DFT results

According to r²SCAN+rVV10, InSn3Sb (space group No. 12) has an E_coh per atom of 3.19 eV atom⁻¹.
According to r2SCAN, Sn5Si (space group No. 2) has an E_coh per atom of 3.43 eV atom⁻¹ and a density of states at the Fermi energy of 0.015 per eV per atom.
According to r²SCAN+rVV10, Be3Bi2P4 (space group No. 2) has an E_coh per atom of 3.67 eV atom⁻¹ and a density of states at the Fermi energy of 0.048 per eV per atom.
At the r2SCAN level, NaBeNi4Al6O18 (space group No. 11) shows an E_coh per atom of 5.48 eV atom⁻¹.